According to DFT (PBEsol), LaB2C4 in C2/c has a proportion of the expansion from γ > 0 modes offset by γ < 0 modes at 300 K in PBEsol of 0.0 %.
According to DFT (PBEsol), Tl3BiTe3 in R3c has a proportion of the expansion from γ > 0 modes offset by γ < 0 modes at 300 K in PBEsol of 0.0 % and an adiabatic temperature rise per unit pressure at 300 K (PBEsol) of 17.6 K/GPa.